Q: What does rev-vdW-DF2 give for a single Sc_Si defect in the first atomic layer of Co/Si-terminated CoSi(100)?
A: The h_Sc above the clean-surface top atomic plane is 0.48 Å, the Sc displacement from the ideal lattice site is 0.49 Å, the Sc–Co nearest-neighbour distance is 2.55 Å, the Sc–Si nearest-neighbour distance is 2.77 Å, the Bader effective charge of Sc is 1.31 e and the max. host atom displacement is 0.13 Å.